Simulation summary

monoclinic AgGe5Te6 [C2/m]
functional: r²SCAN+rVV10
energy width ΔE of the hyperbolic window: 0.00 eV
⟨ε2^inter⟩ (800–2500 nm): 48

orthorhombic NbRh [Pmma]
functional: r2SCAN meta-GGA
energy width ΔE of the hyperbolic window: 0.00 eV
⟨ε2^inter⟩ (800–2500 nm): 43

tetragonal Fe4IrGa [P4/mmm]
functional: r2SCAN meta-GGA
energy width ΔE of the hyperbolic window: 0.00 eV
⟨ε2^inter⟩ (800–2500 nm): 35

tetragonal Ba2MgAu3In4 [P-4m2]
functional: r2SCAN meta-GGA
energy width ΔE of the hyperbolic window: 0.00 eV
⟨ε2^inter⟩ (800–2500 nm): 25

orthorhombic Y2Ni2Ga [Cmmm]
functional: r2SCAN meta-GGA
energy width ΔE of the hyperbolic window: 0.00 eV
⟨ε2^inter⟩ (800–2500 nm): 33

orthorhombic V6RuRh [Cmmm]
functional: r2SCAN meta-GGA
energy width ΔE of the hyperbolic window: 0.00 eV
⟨ε2^inter⟩ (800–2500 nm): 65

tetragonal Ti2PdAl [P4/mmm]
functional: r2SCAN meta-GGA
energy width ΔE of the hyperbolic window: 0.00 eV
⟨ε2^inter⟩ (800–2500 nm): 37

Hf4TaN4 [I4/m]
functional: r2SCAN meta-GGA
energy width ΔE of the hyperbolic window: 0.00 eV
⟨ε2^inter⟩ (800–2500 nm): 39

Mo2Ni [I4/mmm]
functional: r2SCAN meta-GGA
energy width ΔE of the hyperbolic window: 0.00 eV
⟨ε2^inter⟩ (800–2500 nm): 55

orthorhombic Mg3Cu2Ga9 [Immm]
functional: r2SCAN meta-GGA
energy width ΔE of the hyperbolic window: 0.00 eV
⟨ε2^inter⟩ (800–2500 nm): 59

hexagonal BaScZn4 [P6/mmm]
functional: r2SCAN meta-GGA
energy width ΔE of the hyperbolic window: 0.00 eV
⟨ε2^inter⟩ (800–2500 nm): 32

tetragonal Mg3Pt12Sn [P4/mmm]
functional: r2SCAN meta-GGA
energy width ΔE of the hyperbolic window: 0.00 eV
⟨ε2^inter⟩ (800–2500 nm): 41

SrIrPdIn2 [P4/nmm]
functional: r2SCAN meta-GGA
energy width ΔE of the hyperbolic window: 0.00 eV
⟨ε2^inter⟩ (800–2500 nm): 36

orthorhombic Zr3PtAl3 [Cmcm]
functional: r2SCAN meta-GGA
energy width ΔE of the hyperbolic window: 0.00 eV
⟨ε2^inter⟩ (800–2500 nm): 33

monoclinic Ag2Zn3Al [C2/m]
functional: r2SCAN meta-GGA
energy width ΔE of the hyperbolic window: 0.00 eV
⟨ε2^inter⟩ (800–2500 nm): 67

tetragonal Pd2MnIn [P4/mmm]
functional: r2SCAN meta-GGA
energy width ΔE of the hyperbolic window: 0.00 eV
⟨ε2^inter⟩ (800–2500 nm): 27

tetragonal Sr2IrPt3Sb4 [P-4m2]
functional: r2SCAN meta-GGA
energy width ΔE of the hyperbolic window: 0.00 eV
⟨ε2^inter⟩ (800–2500 nm): 28

tetragonal Sc2CuAu [P4/mmm]
functional: r2SCAN meta-GGA
energy width ΔE of the hyperbolic window: 0.00 eV
⟨ε2^inter⟩ (800–2500 nm): 20

Ca2Au4GaAl3 [P-4m2]
functional: r2SCAN meta-GGA
energy width ΔE of the hyperbolic window: 0.00 eV
⟨ε2^inter⟩ (800–2500 nm): 48

orthorhombic MgAgGa [Pmma]
functional: r2SCAN meta-GGA
energy width ΔE of the hyperbolic window: 0.00 eV
⟨ε2^inter⟩ (800–2500 nm): 40

tetragonal Au4ZnBi [P4/mmm]
functional: r2SCAN meta-GGA
energy width ΔE of the hyperbolic window: 0.00 eV
⟨ε2^inter⟩ (800–2500 nm): 63

tetragonal Ba2AgS2I2 [I4/mmm]
functional: r²SCAN+rVV10
energy width ΔE of the hyperbolic window: 0.64 eV
⟨ε2^inter⟩ (800–2500 nm): 1.1

hexagonal LaPd2Sn [P6_3/mmc]
functional: r2SCAN meta-GGA
energy width ΔE of the hyperbolic window: 0.00 eV
⟨ε2^inter⟩ (800–2500 nm): 16

monoclinic Pd2AgGa6 [C2/m]
functional: r2SCAN meta-GGA
energy width ΔE of the hyperbolic window: 0.00 eV
⟨ε2^inter⟩ (800–2500 nm): 34